DFT results

| Formula | System | Method | Remark | Result |
|---|---|---|---|---|
| F occupying one O site in a stack of orthorhombic-phase Hf0.5Zr0.5O2 between (111)-oriented TiN electrodes | d = 1.4 Å from the electrode's outermost plane, interface 2, 2 Hf + 3 Ti coordination, 6.3×10¹³ cm^-2 | DFT-PBEsol | one site in one model; the defect moves or rebonds away from this site | number of Bader electrons that the electrode gains from the defect 0.26; Bader charge of the F atom -0.84 e |
| an O vacancy in a stack of monoclinic HfO2(001) between TiN(111) electrodes | 2.1 Å from the electrode's outer plane at interface 1, at a site bonded to 2 Hf + 1 Ti, 6.3×10¹³ per cm² | DFT-HSE06 | one site in one model | number of Bader electrons that the electrode gains from the defect -0.04 |
| Ti on Al's site in a stack of amorphous Al2O3 between TiN(001) electrodes with 5.2 more O per nm² | 2.2 Å from the electrode's outer plane at interface 1, at a site bonded to 1 N + 5 O, 8.6×10¹³ per cm² | DFT-PBEsol | one site in one model | number of Bader electrons that the electrode gains from the defect 0.25; Bader charge of the Ti atom 2.18 e |
| Si_Hf substitution in the W(110)/amorphous HfO2/W(110) sandwich containing 6.2 extra O per nm² | within the amorphous HfO2 layer, d = 3.2 Å from the electrode's outermost plane, interface 1, 7 O neighbours, 8.8×10¹³ cm^-2 | DFT-r2SCAN | one site in one model | number of Bader electrons that the electrode gains from the defect 0.15; length of the Si atom's shortest bond, to O 1.72 Å; Bader charge of the Si atom 3.31 e |
| Si_Al substitution in the Mo(110)/amorphous Al2O3/Mo(110) sandwich containing 6.2 extra O per nm² | 2.9 Å from the electrode's outer plane at interface 1, at a site bonded to 5 O, 8.9×10¹³ per cm² | DFT-r2SCAN | one site in one model; includes another atom's leaving its site | number of Bader electrons that the electrode gains from the defect 0.38; length of the Si atom's shortest bond, to O 1.6 Å; Bader charge of the Si atom 3.33 e |
| interstitial N in a stack of monoclinic HfO2(001) between TaN(001) electrodes | 2.2 Å from the electrode's outer plane at interface 1, 7.5×10¹³ per cm² | LAK | one site in one model; includes another atom's leaving its site | number of Bader electrons that the electrode gains from the defect -0.19; Bader charge of the N atom -1.74 e |
| magnesium on hafnium's site in a stack of monoclinic HfO2(001) sandwiched between Ti3AlC(001) electrodes | 2.9 Å from the electrode's outer plane at interface 1, at a site bonded to 6 O, 7.5×10¹³ per cm² | DFT-r2SCAN | one site in one model | number of Bader electrons that the electrode gains from the defect -0.30; length of the Mg atom's shortest bond, to O 1.95 Å; Bader charge of the Mg atom 1.76 e |
| C_O substitutional defect in the TiN(001)/m-ZrO2(010)/TiN(001) heterostructure with 5.5 O/nm² in excess | d = 0.8 Å from the electrode's outermost plane, interface 1, 1 Ti + 2 Zr coordination, 9.2×10¹³ cm^-2 | LAK | one site in one model; the defect moves or rebonds away from this site; includes another atom's leaving its site | number of Bader electrons that the electrode gains from the defect 0.78; Bader charge of the C atom -0.38 e |